r²SCAN+rVV10 gives C14H14ClN3O [P-1] a mean atomic volume of 10.0 Å³ per atom.

DFT-r2SCAN predicts that Zr4RhIr [I422] has a mean atomic volume of 20.2 Å³ per atom.